r²SCAN+rVV10 gives a neutral Pb atom on Si's site in Si(001)-(2×1)-H surface with the in-plane lattice strained +1.5% from its unstrained value (2.44 nm² cell) a mean bond distance from Pb in the top atomic layer to neighbouring host atoms of 2.66 Å, a ⟨d(Pb–host)⟩ for Pb in atomic layer 2 of 2.63 Å, a mean lead–host bond length in the third atomic layer between the dimer rows of 2.62 Å, a mean lead–host bond length in the third atomic layer under a dimer row of 2.59 Å, a ⟨d(Pb–host)⟩, layer 4, between dimer rows of 2.62 Å and a ⟨d(Pb–host)⟩, layer 4, under a dimer row of 2.57 Å.